* Na₃GaF₆ (R-3, No. 148), point defect Ge_{Ga}, 1 in every 4 substituted: PBEsol+D3(BJ) net spin moment of the cell 1 μB, largest spin moment on one atom 0.400 μB
* zinc-blende MgSe (F-43m), Cr substituting for Mg, 3.7% Cr: DFT-HSE06 net spin moment of the cell 4 μB, largest spin moment on one atom 3.649 μB
* Cs2KMoF6 (Fm-3m), neutral Cs vacancy, 30-atom cell: N12 net spin moment of the cell 8 μB, largest spin moment on one atom 2.407 μB
* Ba₂NbIrO₆ (Fm-3m, No. 225), point defect Bi_{Ba}, 1 in every 8 substituted: SOGGA11-X (remark: doubtful) net spin moment of the cell 1 μB
* MgSnF₆ (R-3, No. 148), point defect Bi_{Sn}, 1 in every 4 substituted: HLE16 net spin moment of the cell 0.997 μB
* Cd₃HgZn₃Te₇ (R3m, No. 160), vanadium substituting for Zn (site 1 of 3), 1 in every 9 substituted: Hartree-Fock net spin moment of the cell 3 μB, largest spin moment on one atom 2.758 μB
* α-CdP₂, point defect Mn_{P} (site 2 of 2), 1 in every 16 substituted: DFT (LDA) net spin moment of the cell 4 μB, largest spin moment on one atom 3.931 μB
* Ga₂Al₃P₃Sb₂ (Imm2, No. 44), neutral point defect Ga_{P} (next to 4 Al), cell size N_atoms = 30: DFT-r2SCAN (remark: doubtful) net spin moment of the cell 0.333 μB, largest spin moment on one atom 0.062 μB
* Al₂NP (P3m1, No. 156), point defect Sn_{P} (site 2 of 2), 1 in every 8 substituted: DFT-HSE06 (remark: doubtful) net spin moment of the cell 1 μB
* CsVI3 (P63/mmc), neutral V interstitial, 30-atom cell: DFT-r2SCAN (remark: not the ground state) net spin moment of the cell 17 μB
* AlVO₄ (F-43m, No. 216), point defect Pb_{Al}, 1 in every 8 substituted: DFT-PBEsol net spin moment of the cell 1 μB, largest spin moment on one atom 0.141 μB
* CsOsNO₃ (Pnma, No. 62), point defect Cl_{O} (3-fold site), 1 in every 12 substituted: DFT (LDA) net spin moment of the cell 1 μB, largest spin moment on one atom 0.494 μB
* NaLaOsH6 (F-43m), Ca substituting for Na, 1 in 8: DFT-HSE06 (remark: doubtful) net spin moment of the cell 0.250 μB, largest spin moment on one atom 0.016 μB
* KNaMg2Bi2 (P4mm), Ge substituting for Bi (site 1 of 2), 1 in 8: DFT-HSE06 (remark: doubtful) net spin moment of the cell 1 μB
* Ca₂SiS₄ (Fddd, No. 70), point defect Na_{Ca}, 1 in every 8 substituted: DFT (LDA) (remark: doubtful) net spin moment of the cell 0.000 μB, largest spin moment on one atom 0.000 μB
* Eu₂SO₆ (C2/c, No. 15), neutral point defect Hᵢ, cell size N_atoms = 36: HISS net spin moment of the cell 49 μB, largest spin moment on one atom 6.200 μB
* In₂Al₄P₃Sb₃ (P3m1, No. 156), point defect Zn_{In} (next to 3 P and 1 Sb), 1 in every 8 substituted: DFT-HSE06 (remark: doubtful) net spin moment of the cell 0.000 μB, largest spin moment on one atom 0.000 μB
* Bi₂Si₃O₉ (P6₃/m, No. 176), point defect Se_{Bi}, 1 in every 4 substituted: TASK net spin moment of the cell 0.996 μB, largest spin moment on one atom 0.533 μB
* Ag3VTe4 (Pmn21), I substituting for Te (site 3 of 3), 1 in 16: BEEF-vdW net spin moment of the cell 1 μB, largest spin moment on one atom 1.405 μB
* SrWO₄ (C2/c, No. 15), point defect Si_{W}, 1 in every 4 substituted: r²SCAN+rVV10 net spin moment of the cell 2 μB, largest spin moment on one atom 0.481 μB
* cubic KTaO₃, point defect Pd_{Ta}, 1 in every 7 substituted: DFT-r2SCAN net spin moment of the cell 1 μB, largest spin moment on one atom 0.054 μB
* MgVPd₁₄ (P4/mmm, No. 123), point defect Cu_{Pd} (site 1 of 5), 1 in every 28 substituted: DFT-r2SCAN (remark: doubtful) net spin moment of the cell 2.185 μB
* IrS₂O₈ (C2/m, No. 12), point defect N_{O} (site 1 of 3), 1 in every 24 substituted: AK13 net spin moment of the cell 4 μB, largest spin moment on one atom 0.853 μB
* Ca2NiTe4O10Cl2 (P-1), Sb substituting for Te (4-fold site), 1 in 8: DFT-r2SCAN (remark: doubtful: the cell isn't fully relaxed) net spin moment of the cell 3 μB, largest spin moment on one atom 1.625 μB